Simulation summary

| Crystal | Symmetry | System | Method | Remark | Result |
|---|---|---|---|---|---|
| β-Sn (114)[1-10] symmetric tilt grain boundary | - | - | DFT-r2SCAN | not checked against measurements; r2SCAN puts another bulk phase lower; a lower structure may exist; may depend on the cell's size | separation work with plain, relaxed crystal surfaces as the final state 0.67 J/m2 |
| electron-induced cleavage of a free RhH(PF₃)₂ molecule into neutral RhH(PF₃), the PF₃⁺ fragment ion and 2 outgoing electrons | - | - | ωB97M-V//ωB97X-D3(BJ) | not checked against measurements | reaction threshold energy from thermochemistry at 0 K 12.85 eV |
| Cu substituting for Ni at the Σ3 (112)[1-10] symmetric tilt grain boundary in CsCl-type NiAl | - | one solute atom per 0.80 nm² | DFT-r2SCAN | not checked against measurements | E_seg at the most stable segregation site, relative to a substitutional site in bulk NiAl (negative if bound) -0.15 eV |
| c-[CCCH₂CH₂CCHCH₂CH₂]* + O* → c-[CCCH₂CH₂CHCCH₂CH]* + OH* on Ir(211) | - | - | r2SCAN+rVV10//rev-vdW-DF2 | not checked against measurements | energy change of the surface reaction, each species adsorbed on its own -0.02 eV |
| tetragonal HfCo₂Si₂ | I4/mmm, No. 139 | - | RPBE + Boltzmann transport | the same calculation in r2SCAN missed its lab check | phonon-limited electrical resistivity along a at 373 K 27.6 μΩ-cm; electron-phonon resistivity at 373 K along [001] 11.2 μΩ-cm; direction-averaged phonon-limited resistivity at 373 K 18.5 μΩ-cm |
| (100) crystal plane of beta-phase ZrF₄, as a surface | - | reaction Zr(CF3COO)3* + F* + CF3COOH(g) → Zr(CF3COO)4* + HF(g) at a top Zr atom (originally bonded to 6 F), 1.54 nm² cell | HSE06-D3(BJ)//r2SCAN+rVV10 | not checked against measurements; a state may be metastable | ΔE_uptake of the ligand 0.60 eV |
| gas-phase reaction Ta(CF3)Cl4 → Ta(CF3)Cl3 + Cl | - | - | a collision-limit estimate on CCSD(T)//PBE0-D3(BJ) | not checked against measurements | log10 of an upper bound on the high-pressure rate constant in s⁻¹ at 200 °C -22.2; log10 of an upper bound on the high-pressure rate constant in s⁻¹ at 300 °C -15.3; log10 of an upper bound on the high-pressure rate constant in s⁻¹ at 400 °C -10.5 |
| OH-terminated amorphous TiO₂ (4.1 OH nm⁻²) | - | reaction O-H* + RuCpEt(CO)2 → O-Ru(C5H5)(CO)2* + C2H6 (RuCpEt(CO)2 = dicarbonyl(cyclopentadienyl)(ethyl)ruthenium), 1.46 nm² cell, gas at 10 Pa | transition-state theory on r2SCAN+rVV10 | not checked against measurements; one patch of a glass that a learned potential made | Ea for desorption of the gaseous product (Arrhenius, 250 °C) 0.21 eV; log10 of the prefactor of desorption of the gaseous product in s⁻¹ at 250 °C 14.3; lg(k_des/s⁻¹) for gaseous product desorption, T = 250 °C 12.3 |
| otherwise H-covered Si(001)-2×1 with rebonded SB steps | - | reaction Si2H5* + H* → SiH2* + SiH4(g) (elimination from an adsorbed fragment; the group's SiH3 leaves with the other site's H) at two neighbouring rebonded atoms at a step's foot (Si-Si2H5 and Si-H), 4.73 nm² cell | r2SCAN+rVV10 | not checked against measurements | ΔE_rxn (separated products) 1.28 eV; reaction energy ΔE before by-product desorption, products adsorbed 1.05 eV; energy required to desorb the gaseous product 0.23 eV |
| CO adlayer on the Si-terminated TaSi₂ (10-12) facet | - | 1.53 nm² cell | RPBE//rev-vdW-DF2 | not checked against measurements; at best metastable in rev-vdW-DF2; lies above a mixture of thinner and denser layers in rev-vdW-DF2 | integral adsorption energy per adsorbate at 11.8 nm⁻² (negative if bound) -0.24 eV |
| the reaction cyclo[CH(SiH)CHCHCHCH]* → (Cp)* + SiH* on Si-terminated TiSi(210) (axes b < c < a) | - | - | r2SCAN+rVV10//rev-vdW-DF2 | the same calculation in rev-vdW-DF2 missed its lab check | transition-state energy relative to the adsorbed reactant 0.76 eV |
| the aqueous oxidation of the Ge-Si bond of GeH3-SiH3 (a cluster model of SiGe) by HO2⁻ | - | 3 further explicit waters, etchant at 1 mol/L, multistep oxidation | PBE0-D3(BJ)/SMD//B3LYP-D4 | this method missed its lab check | complexation free energy at 25 °C (reactant complex minus separated reactants) 30.1 kJ/mol; free energy of the Si–O bond-forming transition state TS1 relative to the isolated reactants at 25 °C 32.9 kJ/mol; G(intermediate) − G(separated reactants) with the bond still intact at 25 °C 17.9 kJ/mol; Gibbs energy of the second transition state relative to the separated reactants (Ge-O forms, Ge-Si breaks, O-O breaks and H transfer, 25 °C) 40.8 kJ/mol; Gibbs free energy of the product complex relative to the separated reactants at 25 °C -406.5 kJ/mol |
| 4H-SiC | - | molybdenum substituting for carbon, 4H polytype, hexagonal (h) C site, neutral, Mo relaxed off the site, like an interstitial beside a vacancy | DFT-PBEsol | from a small supercell, whose images affect the defect strongly | on-site force constant of Mo along the softest direction 19.3 eV/Å²; intermediate principal value of the onsite force-constant tensor Φii of the molybdenum atom 30.8 eV/Å²; on-site force constant of Mo along the stiffest direction 38.0 eV/Å² |
| hydroxylated (0001) slab of wurtzite ZnO (bridging OH: 5.6 nm⁻²) | - | C atom (in C2H6In; bonded to 3 H and In; one of 2 alike) of reacted InMe3 (split into C2H6In (on O) and CH3 (on Zn)), coverage 0.92 per nm² | HSE06 ΔSCF on r2SCAN+rVV10 geometries | its lab check passed, but had no case like this; the slab has an unscreened polarization field; the slab's own field lowers the top's lines by roughly 0.2 eV against the substrate's; other products may be lower | BE(C 1s) relative to E_vac of the surface prior to adsorption (single-line experimental calibration) 286.86 eV |
| monoclinic ordered In₀.₁₂₅Al₀.₈₇₅N | Cm, No. 8 | ruthenium substituting for aluminum, an ordered alloy, on the 4b site with 4 N neighbours at a mean 1.90 Å | DD-RSH-CAM | - | maximum stable charge state, q_max 3 e; lowest stable net charge -2 e |
| initially bare RuAl(110), after adsorbing 16.0 S per nm² | - | 1.00 nm² cell | r2SCAN+rVV10 | a rebuilt layer, which a real surface needn't reach; from a provisional projection; r2SCAN+rVV10's magnetism here may be an artefact | average ICOHP of the intact Al–Ru back bonds before surface modification (lifted surface Al bonded to 3 added S) -2.08 eV; ICOHP on the modified surface averaged over the intact backbonds to Ru neighbors of a raised surface Al bearing 3 added S -1.96 eV |
| InGaZnO₄ (amorphous, quench rate = 3 K/ps) | - | O atom (bonded to 2 In and 1 Ga at 1.85 to 2.21 Å), defect-free, quenched sample 8 | LAK on r2SCAN geometries | such values missed their lab check; a learned potential made the glass | ¹⁷O quadrupole coupling constant (C_Q) 5.43 MHz |
| a free-standing (101) film of 5 cation layers cut from tetragonal (P42/nmc) Hf0.5Zr0.5O2 | - | indexed on a 3.6 × 3.6 × 5.2 Å cell, Hf and Zr in alternate planes, with 1 × (O added as a peroxide) on each face per 45 Å² cell | r2SCAN on r2SCAN+rVV10 geometries | not checked against measurements | γ_surf (mean of both faces, relative to the crystal and free O2 at 0 K) 1.26 J/m2; energy above the monoclinic bulk (space group P21/c), with O₂ referenced to the free molecule at 0 K 468.5 meV per cation; relative energy of the parent bulk polymorph, referenced to bulk monoclinic P21/c 114.1 meV per cation; energy change on O₂ uptake by the bare film to form peroxide, per oxygen atom added (negative if favored) -0.046 eV; absolute vacuum-level difference between the two surfaces 0.01 eV |
| tetragonal BaTiO₃ | P4mm, No. 99 | tungsten substituting for barium | r2SCAN with HSE06 band edges | the perfect host is probably unstable at 0 K; a further charge may be stable | maximum stable charge state, q_max 4 e; lowest stable net charge 1 e |
| the reaction BO* → B* + O* on W(110) | - | - | harmonic transition-state theory on RPBE//rev-vdW-DF2 | - | log10(kf/s⁻¹) at 200 °C 1.6; log10(kf/s⁻¹) at 300 °C 3.5; log10(kf/s⁻¹) at 400 °C 4.9; log10 of the reverse rate constant in s⁻¹ at 300 °C, per site at unit coverages 0.4 |
| m-HfO₂ | - | complex of an oxygen vacancy and indium substituting for hafnium, charge -2, spin 1/2, on the O site with 3 Hf at a mean 2.08 Å, about C1 symmetry, nucleus: In with 3 O at 2.17 to 2.36 Å, part of the defect, 3.06 Å from the atom with the most spin | DD-PBE0 on HSE06 geometries | the sign means little, as η is near 1 | quadrupolar coupling constant CQ of ¹¹⁵In 228 MHz |
| wurtzite AlN with Mg on 16.7% of the cation sites and Sn on 16.7% of the cation sites | - | stress-free, one quasi-random Al32Mg8Sn8N48 cell | DFT-HSE06 | this method missed its lab check | computed VBM–CBM gap (counting any defect levels) 2.77 eV |
| cubic ZnSe | F-43m, No. 216 | coherent twin interface on the (111) plane, a rotation twin, under 2% tensile biaxial strain in the plane | HSE06 on r2SCAN geometries | not checked against measurements | fault energy per unit area 8.1 mJ/m² |
| first TS in the Si-Ge bond-breaking reaction of HF₂⁻(aq) with the SiGe model cluster SiH(OH)₂-GeH₃ | - | 3 further explicit waters, etchant at 1 mol/L, associative path; at this point: Si-F forms | ωB97M-V/SMD//B3LYP-D4 | - | Wiberg bond order between the central Si and the leaving Ge 0.91; IAO atomic charge at the Si centre 1.27 e; IAO-derived partial atomic charge on the Ge being displaced 0.14 e; Si-F Wiberg bond order (forming bond) 0.17 |